First-principles data

Formula & Space group & Case & Theory & Result \\
\hline
MgBi$_{2}$TiO$_{6}$ & R-3 & ε$_{biax}$ = +1.5% in the (0001) plane & SevenNet-0+D3(BJ) (machine-learned potential) & ΔE vs. the undeformed cell 4.438 meV/atom; average in-plane stress (tensile positive) 3.736 GPa \\
Sn$_{7}$ZnO$_{8}$ & Cm & - & rev-vdW-DF2 & calculated direct gap E$_{g}$,dir 0.565 eV \\
Ca$_{2}$Fe$_{2}$SiO$_{7}$ & P2$_{1}$ & - & PBE+U & magnetization M 0.00 μB/atom \\
Mo$_{2}$CrN$_{3}$ & Cmc2$_{1}$ & ε$_{biax}$ = -1.2% in the (001) plane & PET-OMat-S (machine-learned potential) & ΔE vs. the undeformed cell 3.242 meV/atom; average in-plane stress (tensile positive) -4.882 GPa \\